Calculated properties

SrMnO2I (space group Cmcm)
functional: HSE06
calculated band gap E_g: 3.58 eV